Computed values

r2SCAN ΔSCF on r2SCAN+rVV10 geometries run on bare TiN(100), surface Ti atom (bonded to 5 N, and to F of the adsorbate; 0.1 Å above the adsorbate-free surface's top heavy atom; one of 2 alike) beside reacted F2 (split into 2 × F (on Ti)), coverage 0.86 per nm² (remark: its lab check passed, but had no case like this; other products may be lower) finished: titanium 2p3/2 core-electron binding energy shift (ΔCEBE) from the same level in the substrate = 0.90 eV, initial-state term of ΔEB(Ti 2p3/2) relative to the substrate line = 0.82 eV, Ti 2p3/2 final-state shift vs. the substrate line = 0.08 eV
r2SCAN ΔSCF on r2SCAN+rVV10 geometries run on bare C54-TiSi2(001), surface Ti atom (bonded to 8 Si, and to N of the adsorbate; 0.1 Å above the adsorbate-free surface's top heavy atom; one of 2 alike) beside intact adsorbed Hf(NMe2)4, coverage 0.64 per nm² (remark: its lab check passed, but had no case like this; the thin slab distorts; the surface is metastable, as it has a lower form) finished: titanium 2p3/2 core-electron binding energy shift (ΔCEBE) from the same level in the substrate = 0.85 eV, initial-state term of ΔEB(Ti 2p3/2) relative to the substrate line = 1.15 eV, Ti 2p3/2 final-state shift vs. the substrate line = -0.30 eV